{"formula": "Zr(AsO₄)F (110)", "sg": "C2/m, monoclinic", "case": "F-terminated, with O beneath", "xc": "DFT-r2SCAN", "outward shift δz of outer F atoms with respect to mid-slab [Å]": 0.47}
{"formula": "Mg3WO6", "sg": "R-3", "case": "(11-20) surface, ending in half a plane of Mg over O", "xc": "DFT-r2SCAN", "outward shift δz of outer Mg atoms with respect to mid-slab [Å]": -0.48}
{"formula": "A15 V₃Si (111)", "case": "terminated by a half layer of V, with Si beneath", "xc": "DFT-r2SCAN", "outward shift δz of outer V atoms with respect to mid-slab [Å]": -0.13}
{"formula": "orthorhombic LaBO₃ (101)", "case": "terminated by 2 O, with La beneath", "xc": "DFT-r2SCAN", "outward shift δz of outer O atoms with respect to mid-slab [Å]": -0.11}
{"formula": "CaIrZn2", "sg": "Cmcm", "case": "(010) surface, ending in Ca over 2 Zn", "xc": "DFT-r2SCAN", "outward shift δz of outer Ca atoms with respect to mid-slab [Å]": -0.13}
{"formula": "Sr₂BiIrO₆ (0001)", "sg": "R3̄, rhombohedral", "case": "terminated by a half layer of Bi, with Sr beneath", "xc": "DFT-r2SCAN", "outward shift δz of outer Bi atoms with respect to mid-slab [Å]": -0.18}
{"formula": "omega-Zr (0001)", "sg": "P6/mmm, hexagonal", "case": "terminated by a half layer of Zr, with 2 Zr beneath", "xc": "DFT-r2SCAN", "outward shift δz of outer Zr atoms with respect to mid-slab [Å]": -0.30}
{"formula": "LaRhO₃ (010)", "sg": "Pnma, orthorhombic", "case": "terminated by a half layer of Rh, with O beneath", "xc": "DFT-r2SCAN", "outward shift δz of outer Rh atoms with respect to mid-slab [Å]": -0.27}